Simulation summary

CH2 on iridium(111) with a Me-amd precoverage of 2.5 per nm², 1.61 nm² cell, Me-amd: N,N'-dimethylacetamidinate | optB88-vdW//rev-vdW-DF2 (remark: the same calculation in rev-vdW-DF2 missed its lab check on clean surfaces; an adsorbed state may be short-lived; the clean surface's cell may differ in width) | ΔΔE_ads vs. clean surface (positive = weaker binding): 0.11 eV
HCOO/Mo(321) with 1.2 preadsorbed C6H5C2H5 per nm², 1.67 nm² cell, PhEt: ethylbenzene | rev-vdW-DF2 (remark: this method missed its lab check on clean surfaces; the clean surface's cell may differ in width) | ΔΔE_ads vs. clean surface (positive = weaker binding): 0.00 eV